AlWTi (Fmm2) by PW91 -> density of electronic states g(E) within roughly 0.2 eV on either side of the Fermi level 0.836 states/eV per atom
Ni2STe (R3m), -1.2% biaxial strain in the (0001) plane by PBE+D3(BJ) -> density of electronic states g(E) within roughly 0.2 eV on either side of the Fermi level 0.574 states/eV per atom, average Fermi velocity 5.281 10⁵ m/s, energy relative to the unstrained structure 2.656 meV atom⁻¹, average of the two in-plane principal stresses (tension taken as positive) -1.950 GPa
ordered VSi0.5Ge0.5 (Pmmm) by WC -> density of electronic states g(E) within roughly 0.2 eV on either side of the Fermi level 0.700 states/eV per atom, average Fermi velocity 4.102 10⁵ m/s
TiHfGeSi3 (C2), [100] axis strained uniaxially by +0.5% by r2SCAN -> density of electronic states g(E) within roughly 0.2 eV on either side of the Fermi level 0.320 states/eV per atom
HfSnS4 (P-4m2), at 6 GPa by PBE -> density of electronic states g(E) within roughly 0.2 eV on either side of the Fermi level 0.101 states/eV per atom
ZrNbN2 (P3m1), +0.75% shear deformation between [0001] and [1-100] by PBE -> density of electronic states g(E) within roughly 0.2 eV on either side of the Fermi level 0.708 states/eV per atom, average Fermi velocity 2.887 10⁵ m/s
MoTaHfSi6 (P2), biaxially strained by +3.6% in the (100) plane by PBEsol -> density of electronic states g(E) within roughly 0.2 eV on either side of the Fermi level 0.327 states/eV per atom, energy relative to the unstrained structure 48.58 meV atom⁻¹, average of the two in-plane principal stresses (tension taken as positive) 13.84 GPa
Fe7Ir (P-6m2), at 4 GPa by LDA+SOC -> density of electronic states g(E) within roughly 0.2 eV on either side of the Fermi level 1.133 states/eV per atom